Calculated properties

r2SCAN predicts that the 119Sn Mössbauer spectrum of ScAgSn in P-62m has an average Mössbauer isomer shift (IS) referenced to CaSnO₃ or SnO₂ of 1.68 mm/s.

r2SCAN gives Na2BaOsO5 in Immm an electric field gradient Vzz at Na of 0.95 ×10²¹ V/m², a ηQ(Na) of 0.66, a Na quadrupolar coupling constant CQ (absolute value) of 2.38 MHz, a highest pure quadrupole resonance frequency of sodium of 1.27 MHz, an electric field gradient Vzz at Ba of 13.6 ×10²¹ V/m² and a ηQ(Ba) of 0.09.

r2SCAN predicts that La3Pd2PtIn3 in P-62m has a ratio of absorption cross-section to particle volume for a small sphere suspended in water at wavelengths of 400 to 700 nm of 18 μm²/μm³ and a ratio of absorption cross-section to particle volume for a small sphere suspended in water at wavelengths of 700 to 1350 nm of 6.1 μm²/μm³.

r2SCAN predicts that Na₃NbO₄ (sodium orthoniobate) in C2/m has a CBM effective mass of 3.40 m0.

r2SCAN predicts that BaNiGa in P2₁/c has a volume of 25 Å³/atom.

r2SCAN predicts that SrNdCuS3 in Pnma has an electric field gradient Vzz at Sr of -1.47 ×10²¹ V/m², a ηQ(Sr) of 0.54, a Sr quadrupolar coupling constant CQ (absolute value) of 10.9 MHz, a highest pure quadrupole resonance frequency of strontium of 1.77 MHz, an electric field gradient Vzz at Cu of -0.88 ×10²¹ V/m² and a ηQ(Cu) of 0.25.

r2SCAN gives YSc2Au6 in C2/m a R(450 nm) of 47 %, a R(550 nm) of 49 %, a R(633 nm) of 50 % and a R(650 nm) of 50 %.

r2SCAN gives Nb2Ni2Rh in P4/mbm an E_f of -0.3 eV atom⁻¹.

HSE06 predicts that Ag3AuF8 in C222 has a maximum absolute local magnetic moment on Ag (atomic-sphere integration) of 0.43 μB and a maximum absolute local magnetic moment on F (atomic-sphere integration) of 0.15 μB.

r2SCAN predicts that Ti6Nb2Bi in P21/m has a 3d-projected electron count per Ti site in the occupied bands of 2.9, an EF-referenced center of mass of the occupied Ti 3d partial DOS of -1.17 eV, a 4d-projected electron count per Nb site in the occupied bands of 4.5, an EF-referenced center of mass of the occupied Nb 4d partial DOS of -1.58 eV, a 6s-projected electron count per Bi site in the occupied bands of 1.6 and an EF-referenced center of mass of the occupied Bi 6s partial DOS of -12.02 eV.

r2SCAN predicts that NiCu₁₄Si in Amm2 has a partial DOS of Ni 3d states at EF per eV and Ni atom of 0.64, a partial DOS of Cu 3d states at EF per eV and Cu atom of 0.10 and a partial DOS of Si 3p states at EF per eV and Si atom of 0.49.

r2SCAN predicts that TaRu2 in Pnma has an ε″ (interband, 3 eV) of 28 and an ε″ (interband, 5 eV) of 17.